DFT results

HISS + one-dimensional multiphonon theory with HSE06 coupling predicts that an O interstitial in MgO (spin-polarized, total moment 0 μB at charge state 0 and 1 μB at charge state -1) (remark: a lower electronic state was found; one charge is never the lowest (negative U); other routes probably dominate; such values missed their lab check badly, and real capture can be far faster) has a direct multiphonon capture cross-section at 300 K (electron capture at charge 0) of 2.6e-23 cm² and a direct multiphonon capture cross-section at 300 K (hole capture at charge -1) of 3e-20 cm².
HISS + one-dimensional multiphonon theory with HSE06 coupling gives a Zn vacancy in zinc-blende ZnS (spin-polarized, total moment 1 μB at charge state +1 and 0 μB at charge state 0) (remark: the carrier changes its orbital on the way; from an extrapolated curve; near or past the s-wave limit, so it only shows fast capture; such values missed their lab check badly, and real capture can be far faster) a direct multiphonon capture cross-section at 300 K (hole capture at charge 0) of 9.5e-14 cm².
HSE06 + one-dimensional multiphonon theory gives Fe on Ti's site in rutile TiO2 in P42/mnm (net spin 4 μB at charge 0 and 5 μB at charge -1) (remark: depends on the cell's size; the host also self-traps holes; from an extrapolated curve; other routes probably dominate; such values missed their lab check badly, and real capture can be far faster) a direct multiphonon capture cross-section at 300 K (hole capture at charge -1) of 8.8e-18 cm², a direct multiphonon capture cross-section at 150 K (hole capture at charge -1) of 9.1e-18 cm², a direct multiphonon capture cross-section at 450 K (hole capture at charge -1) of 8.9e-18 cm², a direct multiphonon capture coefficient at 300 K (hole capture at charge -1) of 6.3e-11 cm³/s and an activation energy of the capture cross-section near 300 K (hole capture at charge -1) of 0.00 eV.
HSE06 + one-dimensional multiphonon theory predicts that Hf replacing In complexed with W replacing In in monoclinic InGaZnO4 in #10 (cation-ordered, two In sites, one 6-fold O-coordinated at a mean 2.19 Å, the other 6-fold O-coordinated at a mean 2.19 Å, total moment 1 μB (charge +3) and 2 μB (charge +2), metastable at charge +2) (remark: the pair isn't bound at some charges; such values missed their lab check badly, and real capture can be far faster) has a direct multiphonon capture cross-section at 300 K (electron capture at charge +3) of 1.8e-14 cm², a direct multiphonon capture cross-section at 150 K (electron capture at charge +3) of 9.4e-15 cm², a direct multiphonon capture cross-section at 450 K (electron capture at charge +3) of 2.2e-14 cm², a direct multiphonon capture coefficient at 300 K (electron capture at charge +3) of 4.2e-07 cm³/s and an activation energy of the capture cross-section near 300 K (electron capture at charge +3) of 0.02 eV.
r2SCAN + one-dimensional multiphonon theory with HSE06 coupling gives C replacing N complexed with a N vacancy in β-Si3N4 in #176 (N sites: CN = 3 to Si, d_avg = 1.73 Å, and CN = 3 to Si, d_avg = 1.74 Å, M = 0 μB (q = +2), 1 μB (q = +1), metastable at q = +1) (remark: one charge is never the lowest (negative U); such values missed their lab check badly, and real capture can be far faster) a direct multiphonon capture cross-section at 300 K (hole capture at charge +1) of 3.5e-20 cm².
DD-r2SCAN + one-dimensional multiphonon theory with HSE06 coupling gives Mg on Si's site next to Si on C's site in 4H-SiC in P63mc (on the hexagonal site of Si and the quasi-cubic site of C, net spin 1 μB at charge +1 and 0 μB at charge 0, in a metastable form at charge 0) (remark: it has rearranged away from the named sites; one charge is never the lowest (negative U); other routes probably dominate; such values missed their lab check badly, and real capture can be far faster) a direct multiphonon capture cross-section at 300 K (electron capture at charge +1) of 1.7e-24 cm².
HISS + one-dimensional multiphonon theory with HSE06 coupling gives N on Si's site next to Se on Si's site in diamond cubic Si in Fd-3m (net spin 0 μB at charge +1 and 1 μB at charge 0) (remark: depends on the cell's size; other routes probably dominate; such values missed their lab check badly, and real capture can be far faster) a direct multiphonon capture cross-section at 300 K (electron capture at charge +1) of 1.8e-14 cm².
HISS + one-dimensional multiphonon theory with HSE06 coupling predicts that vanadium replacing Zn in ZnO (spin-polarized, total moment 1 μB at charge state +2 and 2 μB at charge state +1) (remark: other routes probably dominate; such values missed their lab check badly, and real capture can be far faster) has a direct multiphonon capture cross-section at 300 K (electron capture at charge +2) of 6.5e-17 cm² and a direct multiphonon capture cross-section at 300 K (hole capture at charge +1) of 1.1e-20 cm².